Compound, Case, Theory, Remark, "Change in transition-state energy from the clean surface, with both energies relative to the gas [eV]"
reaction Mo((CH3)3CN)2Cl2* → Mo(CH3C(CH2)(CH3)N)((CH3)3CN)Cl2* + H* on Mo(110) precovered with 6.8 N per nm², cell cross-section 1.75 nm^2, r2SCAN+rVV10//rev-vdW-DF2, "the same calculation in rev-vdW-DF2 missed its lab check on clean surfaces' barriers; the surface itself rearranges; the layer rearranges into a higher form than its reference, and a lower one may exist; the clean surface's cell may differ in width", 2.70
the reaction Ru(EtCp)(dmpd)* → Ru(CH3C(CH)CHC(CH2)CH3)(EtCp)* + H* on Ru(0001) precovered with 7.5 NH per nm², "1.59 nm² cell, dmpd: 2,4-dimethylpentadienyl", RPBE//rev-vdW-DF2, it binds differently on the clean surface, 0.59
reaction Rh(acac)(CO)2* + O* → Rh(CH3C(O)CHC(CH2)O)(CO)2* + OH* on Rh(111) precovered with 5.1 O per nm², "1.57 nm² cell, acac: acetylacetonate", r2SCAN+rVV10//rev-vdW-DF2, the same calculation in rev-vdW-DF2 missed its lab check on clean surfaces' barriers; the slab's lower magnetic state isn't used; the clean surface's cell may differ in width, 1.28
reaction Ir(EtCp)(chd)* → Ir(cyclo[C(CHCH3)CHCHCHCH])(chd)* + H* on Ir(111) precovered with 5.0 O per nm², "1.61 nm² cell, chd: 1,3-cyclohexadiene", rev-vdW-DF2, this method missed its lab check on clean surfaces' barriers, 0.01